MoRe₂B [Cmcm]
functional: DFT (PBEsol)
density: 16.04 g/cm³
states at Fermi level: 0.44 per eV per atom